crystal, system, method, remark, "ΔE_seg for the lowest-energy segregation site, bulk W interstitial reference (negative = attractive) [eV]"
B-decorated bcc W Σ3(110) twist GB, area per solute atom of 0.85 nm², RPBE, the same calculation in r2SCAN missed its lab check, -1.50